DFT results

formula, space group, functional, a-axis length [Å], density [g/cm^3], average nearest-neighbor distance ⟨dNN⟩ [Å], shortest bond length from Ga to its first coordination sphere [Å], maximum distance from Ga to its first-shell neighbors [Å]
Ga3Y, Pm-3m, r²SCAN, 4.245, 6.471, 3.002, 3.002, 3.002